Computed values

RuO₄* → RuO₃* + O* on Ru(0001) already carrying 5.9 × 10¹⁴ CH₃/cm², supercell area of 1.02 nm² by rev-vdW-DF2 => TS Ru···O distance (bond cleavage) 2.31 Å, transition-state imaginary-mode wavenumber with immobile slab atoms, sign dropped 34 cm⁻¹, net QTAIM charge on the adsorbate in the transition state -2.17 e, E_ZPE(TS) − E_ZPE(IS) -0.01 eV